Computed values

When Sr2ZnRhO6 (P2_1/c) is calculated with r²SCAN, the Zn 3d orbital occupancy per atom is 9.9, the occupied Zn 3d band centre relative to the VBM is -4.59 eV, the Rh 4d orbital occupancy per atom is 6.5, the occupied Rh 4d band centre relative to the VBM is -4.73 eV, the O 2p orbital occupancy per atom is 5.1 and the occupied O 2p band centre relative to the VBM is -2.16 eV.
When K3TlAs2 (Ibam) is calculated with r²SCAN+rVV10, the K 3p orbital occupancy per atom is 6.0, the occupied K 3p band centre relative to the VBM is -14.53 eV, the Tl 6s orbital occupancy per atom is 1.3, the occupied Tl 6s band centre relative to the VBM is -6.00 eV, the Tl 6p orbital occupancy per atom is 1.8 and the As 4s orbital occupancy per atom is 1.7.
We ran r²SCAN on BaAgIn2 (R-3m) and found that its Ba 5p orbital occupancy per atom is 6.0, its centre of gravity of the occupied Ba 5p states with respect to the Fermi energy is -13.90 eV, its Ag 4d orbital occupancy per atom is 9.8, its centre of gravity of the occupied Ag 4d states with respect to the Fermi energy is -4.91 eV, its In 5s orbital occupancy per atom is 1.4 and its centre of gravity of the occupied In 5s states with respect to the Fermi energy is -5.04 eV.
We ran r²SCAN on Pd3V2S8 (Pbam) and found that its Pd 4d orbital occupancy per atom is 8.7, its occupied Pd 4d band centre relative to the VBM is -3.39 eV, its V 3d orbital occupancy per atom is 3.8, its occupied V 3d band centre relative to the VBM is -2.53 eV, its S 3p orbital occupancy per atom is 4.4 and its occupied S 3p band centre relative to the VBM is -3.19 eV.
When YSc3Mg4 (P4/mmm) is calculated with r²SCAN, the Y 4d orbital occupancy per atom is 2.7, the centre of gravity of the occupied Y 4d states with respect to the Fermi energy is -1.09 eV, the Sc 3d orbital occupancy per atom is 2.0 and the centre of gravity of the occupied Sc 3d states with respect to the Fermi energy is -0.87 eV.
We ran r²SCAN on RhSn4 (Ccce) and found that its Rh 4d orbital occupancy per atom is 8.5, its centre of gravity of the occupied Rh 4d states with respect to the Fermi energy is -2.74 eV, its Sn 5s orbital occupancy per atom is 1.5, its centre of gravity of the occupied Sn 5s states with respect to the Fermi energy is -7.03 eV, its Sn 5p orbital occupancy per atom is 2.4 and its centre of gravity of the occupied Sn 5p states with respect to the Fermi energy is -3.34 eV.
We ran r²SCAN on Ir2GeSi (Pmn21) and found that its Si 3p orbital occupancy per atom is 2.6 and its centre of gravity of the occupied Si 3p states with respect to the Fermi energy is -4.45 eV.
When ZnAl2Se2S2 (Pm) is calculated with r²SCAN, the Zn 3d orbital occupancy per atom is 10, the occupied Zn 3d band centre relative to the VBM is -6.89 eV, the Al 3p orbital occupancy per atom is 1.6, the Se 4p orbital occupancy per atom is 4.8, the occupied Se 4p band centre relative to the VBM is -2.92 eV and the S 3p orbital occupancy per atom is 4.8.
We ran r²SCAN+rVV10 on PdP4F12 (I-43m) and found that its Pd 4d orbital occupancy per atom is 9.3, its occupied Pd 4d band centre relative to the VBM is -2.51 eV, its P 3p orbital occupancy per atom is 1.6, its occupied P 3p band centre relative to the VBM is -5.71 eV, its F 2p orbital occupancy per atom is 5.5 and its occupied F 2p band centre relative to the VBM is -5.99 eV.
When CaPd2Sn (P6_3/mmc) is calculated with r²SCAN, the Pd 4d orbital occupancy per atom is 9.5, the centre of gravity of the occupied Pd 4d states with respect to the Fermi energy is -3.02 eV, the Sn 5s orbital occupancy per atom is 1.5, the centre of gravity of the occupied Sn 5s states with respect to the Fermi energy is -7.68 eV, the Sn 5p orbital occupancy per atom is 3.0 and the centre of gravity of the occupied Sn 5p states with respect to the Fermi energy is -2.92 eV.
When La4Ni2Ga5 (P2/m) is calculated with r²SCAN, the Ga 4s orbital occupancy per atom is 1.1, the centre of gravity of the occupied Ga 4s states with respect to the Fermi energy is -6.22 eV, the Ga 4p orbital occupancy per atom is 2.1 and the centre of gravity of the occupied Ga 4p states with respect to the Fermi energy is -2.01 eV.
We ran r²SCAN on YNi5Sb3 (Cmcm) and found that its Y 4d orbital occupancy per atom is 2.3, its centre of gravity of the occupied Y 4d states with respect to the Fermi energy is -2.94 eV, its Ni 3d orbital occupancy per atom is 9.0, its centre of gravity of the occupied Ni 3d states with respect to the Fermi energy is -1.92 eV, its Sb 5s orbital occupancy per atom is 1.6 and its centre of gravity of the occupied Sb 5s states with respect to the Fermi energy is -10.45 eV.
We ran r²SCAN+rVV10 on Rb2PdI2Cl4 (I4/mmm) and found that its Rb 4p orbital occupancy per atom is 6.0, its occupied Rb 4p band centre relative to the VBM is -9.90 eV, its Pd 4d orbital occupancy per atom is 8.6, its occupied Pd 4d band centre relative to the VBM is -2.74 eV, its I 5p orbital occupancy per atom is 5.1 and its occupied I 5p band centre relative to the VBM is -1.66 eV.
When PaHSeCl (R3m) is calculated with r²SCAN+rVV10, the Pa 6d orbital occupancy per atom is 2.3, the Pa 5f orbital occupancy per atom is 1.8, the centre of gravity of the occupied Pa 5f states with respect to the Fermi energy is -1.74 eV, the H 1s orbital occupancy per atom is 1.0, the centre of gravity of the occupied H 1s states with respect to the Fermi energy is -5.16 eV and the Se 4p orbital occupancy per atom is 4.3.
We ran r²SCAN on ordered In0.6Ga0.4 (C2/c) and found that its In 5s orbital occupancy per atom is 1.2, its centre of gravity of the occupied In 5s states with respect to the Fermi energy is -4.70 eV, its In 5p orbital occupancy per atom is 1.6, its centre of gravity of the occupied In 5p states with respect to the Fermi energy is -3.58 eV, its Ga 4s orbital occupancy per atom is 1.2 and its centre of gravity of the occupied Ga 4s states with respect to the Fermi energy is -5.92 eV.
We ran r²SCAN on Zr5GaBi3 (P63/mcm) and found that its Bi 6s orbital occupancy per atom is 1.6, its centre of gravity of the occupied Bi 6s states with respect to the Fermi energy is -11.98 eV, its Bi 6p orbital occupancy per atom is 3.5 and its centre of gravity of the occupied Bi 6p states with respect to the Fermi energy is -3.79 eV.